## monoclinic In4N3P (space group Cm, #8), ε_biax = +2.4% in the (001) plane
DFT (PBEsol) results
V/N: 18.0 Å3/atom

## cubic CoFe4Hf (space group F-43m, #216)
DFT (PBEsol) results
V/N: 12.3 Å3/atom

## V4TaC5 (space group I4/m)
PET-OMat-S (machine-learned potential) results
V/N: 9.5 Å3/atom

## orthorhombic AlCo2Nb2 (space group Immm, #71)
DFT (r2SCAN) results
V/N: 14.2 Å3/atom